DFT results

optPBE-vdW gives NbMnPt14 [P4/mmm] a density of states within about 0.4 eV of the Fermi energy of 1.023 states/eV per atom, a spin polarisation in the vicinity of the Fermi level of 8.77 % and a largest on-site spin moment of 3.619 μB.
r2SCAN+D3(BJ)-ATM+SOC gives a substitutional Sn impurity at the Ga site (SnGa) in Sc4Au2CuGa [R-3m] (1 out of 4) a density of states within about 0.4 eV of the Fermi energy of 0.681 states/eV per atom.